Calculated properties

At the DFT (r2SCAN) level, a neutral Co-on-Cr antisite in CrCo5As (space group P4/mmm) (28-atom cell) (remark: doubtful) shows an average outward movement of the atoms coordinating the defect site of -0.018 Å and a maximum change in position of a host atom of 0.032 Å.

At the DFT (r2SCAN) level, the neutral V_Zn defect in Sr2RhZn (space group R3m) (28-atom supercell) shows an average outward movement of the atoms coordinating the defect site of 0.058 Å and a maximum change in position of a host atom of 0.134 Å.

At the DFT (r2SCAN) level, the neutral As_Sb defect (next to 1 Al and 3 Ga) in Ga5Al2As3Sb4 (space group Imm2) (28-atom supercell) shows an average outward movement of the atoms coordinating the defect site of -0.140 Å and a maximum change in position of a host atom of 0.167 Å.

At the DFT (PBEsol) level, the neutral V_Ni defect in Co6PtNi2Al3 (space group C2/m) (24-atom supercell) shows an average outward movement of the atoms coordinating the defect site of -0.008 Å and a maximum change in position of a host atom of 0.111 Å.

At the DFT (r2SCAN) level, a neutral Ba-on-Ca antisite in Ba5Ca (space group Amm2) (36-atom cell) shows an average outward movement of the atoms coordinating the defect site of 0.069 Å and a maximum change in position of a host atom of 0.091 Å.

According to DFT (r2SCAN), the neutral V_Zn defect in Zr3Pd3Zn2Al (space group Amm2) (27-atom supercell) has an average outward movement of the atoms coordinating the defect site of -0.136 Å and a maximum change in position of a host atom of 0.271 Å.

At the DFT (r2SCAN) level, the neutral Y_In defect in YAuIn (space group P31m) (27-atom supercell) shows an average outward movement of the atoms coordinating the defect site of 0.014 Å and a maximum change in position of a host atom of 0.146 Å.

At the hybrid DFT (HSE06) level, the neutral V_Zn defect (site 2 of 2) in zinc molybdate (space group C2/m) (24-atom supercell) shows an average outward movement of the atoms coordinating the defect site of 0.183 Å and a maximum change in position of a host atom of 1.246 Å.

At the DFT (r2SCAN) level, the neutral Pt_Ni defect (site 3 of 3) in CoPt3Ni2 (space group C2/m) (36-atom supercell) shows an average outward movement of the atoms coordinating the defect site of 0.039 Å and a maximum change in position of a host atom of 0.066 Å.

At the DFT (r2SCAN) level, the neutral V_Sn defect (site 1 of 2) in ScPd12Sn3 (space group P4/mmm) (32-atom supercell) shows an average outward movement of the atoms coordinating the defect site of -0.021 Å and a maximum change in position of a host atom of 0.083 Å.

According to hybrid DFT (HSE06), the neutral V_S defect (site 1 of 3) in Mg2Zn3S5 (space group I-4m2) (50-atom supercell) has an average outward movement of the atoms coordinating the defect site of -0.279 Å and a maximum change in position of a host atom of 0.342 Å.

According to DFT (r2SCAN), the neutral Y_Ga defect in YCu2Ga2 (space group I4/mmm) (25-atom supercell) has an average outward movement of the atoms coordinating the defect site of 0.333 Å and a maximum change in position of a host atom of 0.520 Å.